Calculated properties

Task: estimate the r2SCAN result for a chromium-on-antimony substitution in enargite-type Cu3S4Sb (1 in 4).
Answer: average DOS within approximately ±0.4 eV of the Fermi level 0.361 states/eV per atom, DOS spin polarization near E_F 14.43 %, total magnetization of the cell 1.561 Bohr magnetons and maximum spin magnetic moment on a single atom 2.252 Bohr magnetons

Task: estimate the LDA result for the (10-10) Ni3PdSc4 surface (R-3m, #166) (3.9 Å film).
Answer: average DOS within approximately ±0.2 eV of the Fermi level 0.726 states/eV per atom

Q: What does HSE06 give for a 2D slab of CaPS3?
A: The lattice constant a is 6.560 angstrom and the thickness t measured between outermost atomic centres is 3.353 angstrom.

Task: estimate the MACE-MPA-0 (machine-learned potential) result for Si substituting for P in CaCu4P2 (R-3m) (1 in 8).
Answer: ΔE_sub 0.60 eV

Task: estimate the LDA result for the (100) θ-aluminium oxide surface (22.9 Å film) (remark: doubtful: it includes the strain energy of another functional's geometry).
Answer: surface energy γ 0.96 J/m2
Experimentally, Al2O3 (phase not stated) has a mean surface energy of 0.905 J/m² (polycrystal).

Task: estimate the r2SCAN result for Sc6Zn6Sn2Si (C2/m).
Answer: mass per unit volume 5.553 g/cc, mean nearest-neighbor separation 2.656 angstrom, lattice constant a 7.789 angstrom, cell parameter along the b axis 13.33 angstrom, lattice parameter c 5.359 angstrom and cell angle beta (conventional cell) 94.32 degrees

Task: estimate the v2-sregTM result for a (100)-oriented slab of C5Ta3V2 (about 9 Å thick ({211} on the underlying cubic axes)).
Answer: average DOS within approximately ±0.2 eV of the Fermi level 0.352 states/eV per atom

Task: estimate the B3LYP result for Ag2AsO6V (P-1, #2).
Answer: calculated largest E_g near the Fermi energy 3.189 eV and calculated occupied-unoccupied gap 3.189 eV